Calculated properties

r²SCAN run on CaCu3Ti4O12 (space group Im-3), at 300 K finished: frequency below which heat is carried (50%) = 101 cm-1, frequency below which heat is carried (90%) = 264 cm-1
r²SCAN run on CuP₂O₆ (space group C2/c), at T = 300 K finished: frequency below which heat is carried (90%) = 277 cm-1